{"compound": "LiBiSeTe", "space_group": "Pmn21", "system": "(100) surface, 4.5 Å film", "method": "SCAN", "electron affinity (EA) [eV]": 3.66}
{"compound": "Ta5V", "space_group": "P2/m", "method": "DFT (PBEsol)", "volume [Å³ per atom]": 17.0}
{"compound": "NbAsO5", "space_group": "P4/nmm", "method": "HSE06 hybrid DFT", "computed widest gap in the density of states around EF [eV]": 5.035, "computed energy separation between the highest filled and lowest empty states [eV]": 5.035}
{"compound": "Nb", "system": "(110) film, about 9 Å thick, with W for the outermost Nb", "method": "DFT (PBE)", "WF [eV]": 4.67}
{"compound": "ordered Sn₀.₅Ge₀.₅N", "space_group": "Ima2", "system": "(010) slab, 3.9 Å film", "method": "DFT (PBEsol)", "ionization energy [eV]": 5.00}
{"compound": "MnS", "space_group": "R-3m", "system": "Cu substituting for Mn, 1 in 14", "method": "PET-OMat-S (machine-learned potential)", "substitution energy [eV]": 0.66}
{"compound": "VZrC₂", "space_group": "P4/mmm", "system": "N incorporated on the C sublattice (N_C) (next to 4 V and 2 Zr), 1 in 16", "method": "DFT (PBE)", "remark": "doubtful: it includes the strain energy of another functional's geometry", "substitution energy [eV]": -2.19}
{"compound": "BiSb5Se3Te6", "space_group": "Cm", "system": "sheet, 1 layer", "method": "rVV10", "computed minimum vertical band gap [eV]": 0.931}
{"compound": "Hg₂Mg₆Cd₂S₈TeSe", "space_group": "Pm", "method": "DFT (PBEsol)", "mean Hg–neighbor distance (4 nearest neighbors) [Å]": 2.597, "mean Mg–neighbor distance (4 nearest neighbors) [Å]": 2.508}
{"compound": "NbTiHfN₃", "space_group": "Imm2", "method": "DFT (PBEsol)", "lattice parameter a [Å]": 3.087, "b lattice parameter [Å]": 4.363, "c-axis lattice parameter [Å]": 9.326}
{"compound": "BiSb₃S₃Te₃", "space_group": "Cm", "system": "2D sheet, 2 layers", "method": "DFT-LDA", "remark": "doubtful", "electron affinity (EA) [eV]": 5.83}
{"compound": "SnHf₂Ba₃O₉", "space_group": "P4/mmm", "method": "HSE06@PBE", "computed widest gap in the density of states around EF [eV]": 4.438, "computed energy separation between the highest filled and lowest empty states [eV]": 4.438}